First-principles data

compound, space group, system, experiment, functional, remark, result
O5 P1 Ta1, "P4/nmm, tetragonal", "neutral O_i center, 28-atom cell", -, evGW0@PBEsol, -, calculated width of the largest electronic gap close to EF 5.063 eV; calculated HOMO-LUMO energy gap ΔEHL 5.063 eV
ZnIr2Sn2, P-3m1, "(11-20) surface, 8.7 Å film", -, PBEsol, -, WF 4.7 eV
CaPd2SiP, I4mm, -, -, PBEsol, -, elastic stiffness constant C33 206.8 GPa; elastic stiffness constant C44 59.64 GPa; Poisson's ratio (Hill) 0.333; longitudinal wave speed cL in a polycrystal 5.463 km s⁻¹; transverse sound velocity vt of the polycrystalline aggregate 2.733 km s⁻¹; θD^el 358.1 K
Ge1 Sb4 Sn1 Te8, "C2/m, monoclinic", "isolated sheet, 2 layers", -, HSE06@PBE, -, calculated band gap Eg 0.7 eV
Ga1 N1 Nb3, "Cmcm, orthorhombic", -, -, r2SCAN+SOC, -, density of states within about 0.4 eV of the Fermi energy 0.443 states/eV per atom
Ag1 Bi1 Cu1 K4 Sb1, "Cm, monoclinic", -, -, DD-r2SCANH, -, calculated band gap Eg 1.9 eV
fluorite CaF2, -, -, -, r²SCAN, -, optical transition energy (median) 13.17 eV
Mg2BN2Br, -, "(010) film, about 10 Å thick, with Al for the outermost B", -, r²SCAN, -, calculated band gap Eg 2.2 eV
Co4 Fe1, "I4/m, tetragonal", -, -, PBEsol, -, density of states within about 0.2 eV of the Fermi energy 1.032 states/eV per atom; degree of spin polarisation around EF -72.75 %; largest on-site spin moment 2.661 μB
CaPS3, R-3, "sheet, 4 layers", -, HISS, -, CBM effective mass 0.57 m₀
Al1 Fe6 Ga2, "C2/m, monoclinic", "(100) surface, 3.9 Å film", -, r2SCAN+rVV10, "doubtful: the cells may differ in a second way, such as a distortion that only some of them made, so their differences needn't come from the stated change", density of states within about 0.2 eV of the Fermi energy 0.554 states/eV per atom; degree of spin polarisation around EF -10.15 %
Ga4 Ir3 Pt1, "P4/mmm, tetragonal", "(110) surface, 8.2 Å film", -, PBEsol, -, density of states within about 0.2 eV of the Fermi energy 0.462 states/eV per atom
Al2 Au1 Ga1 La1, -, "thin film exposing the (100) face, about 9 Å thick ({100} on the underlying tetragonal axes), with Sn for the outermost Al", -, r²SCAN, -, calculated band gap Eg 0.0 eV
Br2 Ca3 Cl1 P1, "P4/mmm, tetragonal", -, -, PET-OMAD-S (machine-learned potential), -, B0 38 GPa
Mn2PtPd, Pmmm, -, -, PET-OMat-S (machine-learned potential), not the ground state, E_form -0.3 eV per atom
Mn3Si, Fm-3m, -, -, PBEsol+DMFT, -, largest long-lived d-shell local moment in the paramagnetic state 2.231 μB; maximum equal-time d-shell moment 2.703 μB
Cu6 In1 O8, "I4/mmm, tetragonal", "N_O center, 1 in 16", -, r²SCAN, -, density of states within about 0.4 eV of the Fermi energy 0.430 states/eV per atom
Co1 O6 Sr2 Ta1, "Fm-3m, cubic", "Mn_Co center, 1 in 4", -, r²SCAN, -, total spin moment per cell 14 μB; largest on-site spin moment 2.956 μB
Hf4 Pd1, "I4/mmm, tetragonal", "(110) surface, 4.5 Å film", -, PBEsol, -, calculated band gap Eg 0.0 eV
Se4 Ti5, "I4/m, tetragonal", "W_Ti center (7-fold site), 1 in 15", -, r²SCAN, -, density of states within about 0.4 eV of the Fermi energy 0.643 states/eV per atom
Al3 As2 In1 P2, "Cm, monoclinic", "(010) surface, 10.0 Å film", -, PET-MAD-S 1.6 (machine-learned potential), -, surface energy per unit area 0.8 J/m2
scheelite-type BaMoO4, -, "Zr_Mo center, 1 in 4", "undoped BaMoO4 (scheelite, I41/a): optical gap = 4.3 eV (powder, solid-state synthesis at 900 C, crystallite size 154 nm, UV-Vis absorption)", HSE06, -, calculated width of the largest electronic gap close to EF 2.907 eV; calculated HOMO-LUMO energy gap ΔEHL 2.002 eV; total spin moment per cell 2 μB; largest on-site spin moment 0.813 μB
Bi2 Sb2 Sc2 Te9, -, isolated sheet, -, r²SCAN, -, lattice parameter along the a axis 4.251 Å; unit-cell parameter b 11.38 Å; z_max − z_min of the atomic positions 7.621 Å
Ca1 Si8 Y3, "P-4m2, tetragonal", "neutral V_Y center (site 1 of 2), 24-atom cell", -, r²SCAN, -, average outward breathing displacement of the defect's nearest neighbours -0.033 Å; maximum host-atom displacement Δr_max 0.120 Å
Co1 H6 La1 Sr1, "F-43m, cubic", "(110) surface, 5.1 Å film", -, rMS-RPBEl, -, magnetic moment 0.2 μB per atom
Ta3Au2, I4/mmm, -, -, PBEsol, -, cell volume per atom 17 A^3/atom
L21 ZrCo2Al, -, "Ge_Al center, 1 in 8", -, PBEsol, -, density of states within about 0.4 eV of the Fermi energy 0.578 states/eV per atom; degree of spin polarisation around EF 32.91 %; total spin moment per cell 8.868 μB; largest on-site spin moment 0.672 μB
Ag1 I3 Pb1, "Cmc2_1, orthorhombic", -, -, rev-vdW-DF2, -, E_form -0.7 eV per atom
Ca1 Cu4 Rh1, "F-43m, cubic", "Ni_Cu center, 1 in 16", -, PBEsol, -, density of states within about 0.4 eV of the Fermi energy 0.465 states/eV per atom
Al1 Ga6 In1 N8, "F-43m, cubic", "neutral V_Ga center, 32-atom cell", -, HSE06, -, calculated width of the largest electronic gap close to EF 0.760 eV; calculated HOMO-LUMO energy gap ΔEHL 0.746 eV; total spin moment per cell 1 μB; largest on-site spin moment 0.545 μB
Cd1 Se2 Te6 Zn7, "Pmm2, orthorhombic", "neutral V_Se center (site 2 of 2), 32-atom cell, from the pure elements", -, r²SCAN, -, defect formation energy 3.5 eV
α-Sn, "Fd-3m, cubic", "Br_Sn center, 1 in 32", -, HSE06, -, density of states within about 0.4 eV of the Fermi energy 0.111 states/eV per atom